Calculated properties

HfSn₃S₆Se₂ (P3m1); LDA (remark: doubtful: it includes the strain energy of another functional's geometry); formation enthalpy: -0.8 eV per atom
Sn₄Cd₂STe₅ (P3m1); r2SCAN; formation enthalpy: -0.3 eV per atom
CdSiCl6 (R-3); r²SCAN-L; formation enthalpy: -1.1 eV per atom
InGaSbAs (Pmm2); PET-OMat-S (machine-learned potential); formation enthalpy: -0.2 eV per atom